tetragonal MgAg6Al2 (P4_2/mnm) was studied in DFT-r2SCAN, where its wavelength at the reflectance minimum equals 420 nm and its R at the reflectance dip equals 64 %.

hexagonal MgRh6SiP3 (P-6m2) was studied in DFT-r2SCAN, where its wavelength at the reflectance minimum equals 460 nm and its R at the reflectance dip equals 45 %.

Within r²SCAN+rVV10, orthorhombic AgInS2 (silver indium sulfide) (Pmn2_1) is found to have a wavelength at the reflectance minimum of 440 nm and a R at the reflectance dip of 20 %.

tetragonal SrIn5Al (P4/mmm) was studied in DFT-r2SCAN, where its wavelength at the reflectance minimum equals 440 nm and its R at the reflectance dip equals 68 %.

Within DFT-r2SCAN, monoclinic Sc3NiRh (P2_1/m) is found to have a wavelength at the reflectance minimum of 410 nm and a R at the reflectance dip of 44 %.

Within DFT-r2SCAN, tetragonal YAuP2 (P4/nmm) is found to have a wavelength at the reflectance minimum of 390 nm and a R at the reflectance dip of 39 %.

rhombohedral Sc4MgRh2 (R-3m) was studied in DFT-r2SCAN, where its wavelength at the reflectance minimum equals 500 nm and its R at the reflectance dip equals 36 %.

hexagonal Y3Mg3RhCu2 (P-62m) was studied in DFT-r2SCAN, where its wavelength at the reflectance minimum equals 420 nm and its R at the reflectance dip equals 45 %.

MgNi4P2 (P42/mnm) was studied in DFT-r2SCAN, where its wavelength at the reflectance minimum equals 430 nm and its R at the reflectance dip equals 40 %.

Within DFT-r2SCAN, tetragonal MgAu2Bi (P4/mmm) is found to have a wavelength at the reflectance minimum of 520 nm and a R at the reflectance dip of 64 %.

Within DFT-r2SCAN, YPd3In2 (P-3m1) is found to have a wavelength at the reflectance minimum of 450 nm and a R at the reflectance dip of 33 %.

Within DFT-r2SCAN, HoPdSn (P-62m) is found to have a wavelength at the reflectance minimum of 470 nm and a R at the reflectance dip of 41 %.

Y4NiTe2Se (P2/m) was studied in r²SCAN+rVV10, where its wavelength at the reflectance minimum equals 690 nm and its R at the reflectance dip equals 26 %.

cubic YScNiPt (F-43m) was studied in DFT-r2SCAN, where its wavelength at the reflectance minimum equals 460 nm and its R at the reflectance dip equals 31 %.

Within DFT-r2SCAN, monoclinic Sc2Pt2Si (C2/c) is found to have a wavelength at the reflectance minimum of 400 nm and a R at the reflectance dip of 40 %.

Within DFT-r2SCAN, tetragonal Sr4Zn3In (I4/mmm) is found to have a wavelength at the reflectance minimum of 740 nm and a R at the reflectance dip of 57 %.